At the WC level, delta-titanium dihydride (-2.4% strain applied along the [111] axis) shows a density of states within about 0.2 eV of the Fermi energy of 0.501 states/eV per atom and an average electron speed at the Fermi level of 2.081 10⁵ m/s. According to DFT-r2SCAN, CsSnBrI2 perovskite (P4/mmm) ((001) in-plane biaxial strain of +1.5%, no out-of-plane cell relaxation) (remark: doubtful) has an E(ε) − E(0) of 2.783 meV atom⁻¹. According to DFT-PBEsol, GeV3C3Sn (Pmm2) (at a pressure of 2 GPa) has a distance from C to its farthest first-shell neighbor of 2.133 angstrom and a volumetric strain of -1.392 %. At the DFT-PBEsol level, Na3BaLuSe4 (P-43m) shows a V/N of 33 A^3/atom.